DFT results

Within PET-OMAD-S (machine-learned potential), the (11-20) surface of PdPtTe2 (space group R3m) (6.0 Å film) is found to have a surface formation energy of 0.60 J m-2.